Calculated properties

[rev-vdW-DF2] reaction Ru(dmpd)* → Ru(CH3C(CH)CHC(CH2)CH3)* + H* on Ru(0001), dmpd: 2,4-dimethylpentadienyl: length of the breaking C-H bond in the transition state = 1.57 Å, absolute value of the transition-state imaginary frequency, frozen slab = 814 cm^-1, net Bader charge of the adsorbate at the transition state = -0.53 e, zero-point energy contribution to the forward activation barrier = -0.17 eV
[rev-vdW-DF2] reaction Mo(N(CH3)2)* + O* → Mo(CH3NCH2)* + OH* on Mo(111): length of the breaking C-H bond in the transition state = 1.49 Å, forming H-O bond distance at the TS = 1.28 Å, absolute value of the transition-state imaginary frequency, frozen slab = 1464 cm^-1, net Bader charge of the adsorbate at the transition state = -1.22 e, zero-point energy contribution to the forward activation barrier = -0.16 eV